Calculated properties

1. α-cristobalite SiO2(101) surface with 4.9 single silanol groups per nm², band of the rock of CH2 bonded to C and Si (mixed with the rock of CH3 bonded to C; rock of CH2 bonded to two C; one mode per cell) at the reacting site after the step O-H* + Si(nPr)Cl3 → O-Si(nPr)Cl2* + HCl, 1.6 nm² cell: rev-vdW-DF2 (remark: not checked against measurements; the product may have lower forms) infrared intensity per cell for polarization perpendicular to the surface 1.2 km/mol